r2SCAN predicts that KSc$_2$AsTe$_2$ (space group P$\bar{3}$m1) has a density of 4.56 g/cm³, an energy above competing phases of 46 meV/atom and a cohesive energy of 4.19 eV/atom.

r2SCAN+rVV10 gives OsO$_2$F (space group Imma) a density of 7.86 g/cm³, an energy above competing phases of 119 meV/atom, a cohesive energy of 5.07 eV/atom and a states at Fermi level of 0.42 per eV per atom.

r2SCAN gives NaNiSe (space group P4/nmm) a density of 5.01 g/cm³, a cohesive energy of 3.36 eV/atom and a states at Fermi level of 0.218 per eV per atom.

PBE predicts that Ba$_3$Sr$_2$Ge$_3$ (space group Ima2) has a density of 4.60 g/cm³, an energy above competing phases of 38 meV/atom, a cohesive energy of 3.03 eV/atom and a states at Fermi level of 0.45 per eV per atom.

r2SCAN+U gives Na3CrF6 (space group Fm-3m) a density of 2.98 g/cm³ and an energy above competing phases of 91 meV/atom.

r2SCAN predicts that Ra$_3$BaAs$_2$ (space group P$\bar{3}$m1) has a density of 4.64 g/cm³ and a cohesive energy of 3.02 eV/atom.

r2SCAN predicts that Sc$_2$CN (space group R$\bar{3}$m) has a density of 3.98 g/cm³, an energy above competing phases of 204 meV/atom, a cohesive energy of 6.30 eV/atom and a states at Fermi level of 0.42 per eV per atom.

r2SCAN gives LiMoO$_3$ (space group Pnma) a density of 4.90 g/cm³, a cohesive energy of 5.33 eV/atom and a states at Fermi level of 0.285 per eV per atom.

PBEsol gives ScGa$_2$O$_3$(BO$_3$) (space group P2$_1$/m) a density of 4.39 g/cm³.

r2SCAN predicts that InCr3Se6 (space group R-3) has a density of 5.59 g/cm³, an energy above competing phases of 29 meV/atom and a cohesive energy of 3.57 eV/atom.

r2SCAN gives TiBaOF4 (space group Pca21) a density of 4.34 g/cm³, an energy above competing phases of 53 meV/atom and a cohesive energy of 5.73 eV/atom.

r2SCAN gives Hf$_2$GaSbPo$_2$ (space group P$\bar{4}$m2) a density of 10.07 g/cm³, an energy above competing phases of 59 meV/atom, a cohesive energy of 4.27 eV/atom and a states at Fermi level of 0.22 per eV per atom.

r2SCAN gives PaRe$_2$ (space group Fd$\bar{3}$m) a density of 17.95 g/cm³, an energy above competing phases of 47 meV/atom, a cohesive energy of 7.30 eV/atom and a states at Fermi level of 1.33 per eV per atom.

r2SCAN+D4 gives YTeBr (space group Pmmn) a density of 4.66 g/cm³ and an energy above competing phases of 18 meV/atom.

r2SCAN predicts that Pt$_3$PbP (space group P4mm) has a density of 14.88 g/cm³, a cohesive energy of 5.07 eV/atom and a states at Fermi level of 0.547 per eV per atom.

r2SCAN gives Heusler Ni$_2$MnIn a density of 8.71 g/cm³, an energy above competing phases of 49 meV/atom, a cohesive energy of 3.94 eV/atom and a states at Fermi level of 0.83 per eV per atom.

r2SCAN+rVV10 gives LiMg2In2 (space group R-3m) a density of 4.32 g/cm³, an energy above competing phases of 121 meV/atom, a cohesive energy of 2.21 eV/atom and a states at Fermi level of 0.40 per eV per atom.

r2SCAN+rVV10 predicts that NaBeN (space group P$\bar{6}$m2) has a density of 2.57 g/cm³, an energy above competing phases of 79 meV/atom and a cohesive energy of 3.97 eV/atom.

optB86b-vdW predicts that PdBr$_2$F (space group Immm) has a density of 5.45 g/cm³, an energy above competing phases of -17 meV/atom and a states at Fermi level of 0.36 per eV per atom.

r2SCAN predicts that Rh$_4$PbBi (space group P$\bar{6}$m2) has a density of 13.52 g/cm³, a cohesive energy of 4.43 eV/atom and a states at Fermi level of 0.72 per eV per atom.

rev-vdW-DF2 predicts that lead palladium oxide (PbPdO$_2$) (space group Imma) has a density of 9.38 g/cm³ and an energy above competing phases of -19 meV/atom.

r2SCAN predicts that K$_5$ReO$_6$ (space group C2/m) has a density of 4.00 g/cm³, an energy above competing phases of -61 meV/atom and a cohesive energy of 4.25 eV/atom.

r2SCAN gives Co$_3$Cu$_2$Be$_2$Ga$_2$ (space group I4/mmm) a density of 8.08 g/cm³, a cohesive energy of 4.03 eV/atom and a states at Fermi level of 0.414 per eV per atom.

r2SCAN predicts that LiCuSe (space group P4/nmm) has a density of 4.99 g/cm³, an energy above competing phases of 80 meV/atom and a cohesive energy of 3.38 eV/atom.